DFT results

At the transition-state theory on RPBE with PBEsol's prefactor level, a Zr adatom on Ru(101̄0) (remark: the same calculation in r2SCAN+rVV10 missed its lab check on barriers; the program warned about an electronic state; the slab's magnetism may be an artefact; only a scale, as the barrier is under 3 kT) shows a k_hop per path along the easiest direction (T = 25 °C) of 1.2e+11 s⁻¹, a k_hop per path along the easiest direction (T = 100 °C) of 1.9e+11 s⁻¹, a k_hop per path along the easiest direction (T = 250 °C) of 3.1e+11 s⁻¹ and a k_hop per path along the easiest direction (T = 400 °C) of 4.2e+11 s⁻¹.
According to transition-state theory on PBEsol with r²SCAN+rVV10's prefactor, a single Mn adatom on Au(111) under 1.5% of biaxial compression (remark: not checked against measurements; only a scale, as the barrier is under 3 kT) has a k_hop per path along the easiest direction (T = 100 °C) of 1.8e+11 s⁻¹, a k_hop per path along the easiest direction (T = 250 °C) of 3.8e+11 s⁻¹ and a k_hop per path along the easiest direction (T = 400 °C) of 5.6e+11 s⁻¹.
According to transition-state theory on PBEsol with r²SCAN+rVV10's prefactor, a single Al atom adsorbed on Mo(110) at a biaxial strain of −3% (remark: not checked against measurements) has a k_hop per path along the easiest direction (T = 25 °C) of 87000 s⁻¹, a k_hop per path along the easiest direction (T = 100 °C) of 3.1e+06 s⁻¹, a k_hop per path along the easiest direction (T = 250 °C) of 1.8e+08 s⁻¹ and a k_hop per path along the easiest direction (T = 400 °C) of 1.7e+09 s⁻¹.
According to transition-state theory on rev-vdW-DF2 with r²SCAN+rVV10's prefactor, an individual palladium adatom on the surface of monolayer 1T-HfS₂ (remark: the same calculation in r2SCAN+rVV10 missed its lab check on barriers) has a k_hop per path along the easiest direction (T = 25 °C) of 24 s⁻¹, a k_hop per path along the easiest direction (T = 100 °C) of 4100 s⁻¹, a k_hop per path along the easiest direction (T = 250 °C) of 1.4e+06 s⁻¹ and a k_hop per path along the easiest direction (T = 400 °C) of 3.6e+07 s⁻¹.